* Ca2AgZn2P3 [P63/mmc], Ge substituting for P (4-fold site), 1 in 18: BEEF-vdW (remark: doubtful: it includes the strain energy of another functional's geometry) ΔE_sub 1.14 eV
* Ge4IrLa2Ni3 [P-4m2], Co_Ni (5-fold site), 1 in 12: DFT (PBEsol) ΔE_sub 0.38 eV
* Rh9Si2Sn3Y3 [P-62m], Sc_Y, 1 in 6: MS-B86bl (remark: doubtful: it includes the strain energy of another functional's geometry) ΔE_sub 0.12 eV
* NSnY2 [P6_3/mmc], C_N, 1 in 8: r2SCAN+D3(BJ)-ATM ΔE_sub 2.33 eV
* Sc3RuAl2 [P4/mmm], Ni substituting for Ru, 1 in 4: PET-OMat-S (machine-learned potential) ΔE_sub 0.44 eV
* CuHfNi2 [I4/mmm], Zr_Hf, 1 in 8: DFT (PBEsol) ΔE_sub 0.16 eV
* Cu2ZnZr2 [P4/mbm], In_Zn, 1 in 6: HSE06 hybrid DFT ΔE_sub -0.76 eV
* karrooite (MgTi2O5) [Cmcm], P substituting for O (next to 1 Mg and 3 Ti), 1 in 30: r2SCAN meta-GGA ΔE_sub 8.01 eV
* TiV [P4/nmm], Zr_Ti, 1 in 16: r2SCAN meta-GGA ΔE_sub 0.20 eV
* tetragonal AlPt3 [P4/mbm], Nb_Pt (site 3 of 3), 1 in 24: SevenNet-l3i5 (machine-learned potential) ΔE_sub -1.02 eV
* Cd2HgSeTe2 [C2], P_Te, 1 in 8: DFT (PBEsol) ΔE_sub 1.15 eV
* Ni2AgCuIn8 [P422], Fe substituting for Ni (site 2 of 2), 1 in 4: r2SCAN+rVV10 ΔE_sub 0.85 eV